DFT results

r2SCAN+rVV10 gives the reaction ZrCl* + F* + SiCl4(g) → ZrCl2* + SiFCl3(g) at a top Zr atom (originally bonded to 6 F; already out on the surface, 6.4 Å from its lattice site) on surface-fluorinated monoclinic ZrO2(-111) (F coverage: 18.0 atoms/nm²) (after surface restructuring, in a cell of 1.33 nm²) (remark: not checked against measurements; the surface has many rebuilt forms, and lower ones may exist; the surface is metastable, as it has a lower form) a reaction energy of the ligand's uptake of -0.30 eV.